{"formula": "AlGaS₂Se", "sg": "Cm", "case": "neutral V_Al, 30-site supercell", "xc": "r2SCAN", "maximum spin magnetic moment on a single atom [Bohr magnetons]": 0.133}
{"formula": "ZnNiY₂O₆", "sg": "R3̄", "case": "(112̄0) surface, thickness t = 10.9 Å", "xc": "HISS", "remark": "doubtful: it includes the strain energy of another functional's geometry", "surface energy per unit area [J m⁻²]": 1.28}
{"formula": "Cs₂TeO₃", "sg": "P3", "case": "Ga_Te, 1 out of 6", "xc": "r2SCAN", "net spin magnetisation per cell [Bohr magnetons]": 1, "maximum spin magnetic moment on a single atom [Bohr magnetons]": 0.287}
{"formula": "Bi₄Ba₃Li₄", "sg": "C2/m", "case": "neutral V_Bi (6-fold site), 33-atom supercell, referenced to the pure elements", "xc": "r2SCAN", "defect formation energy [eV]": 2.84}